regular Si-O bond near the interface of amorphous SiO2 on β-Ga2O3(-201), 1.7 Å into the amorphous SiO2 from interface 1, total charge 0, reaction: Si-O + H2 → Si-H + H-O / HISS (remark: one path at one site in one model; the bonds that change differ from those named; an end point may not be fully relaxed; the reactants have a lower arrangement; not checked against measurements) / reaction energy (final less initial state) -0.48 eV
bare wurtzite ZnO(10-10), C atom (in C2H5S; bonded to 3 H and C) of reacted EtSH (split into C2H5S (on Zn) and H (on O)), coverage 0.75 per nm² / HSE06 ΔSCF on r2SCAN+rVV10 geometries (remark: its lab check passed, but had no case like this; other products may be lower) / core-level C 1s binding energy (from the vacuum level of the adsorbate-free surface, calibrated to one measured line) 289.86 eV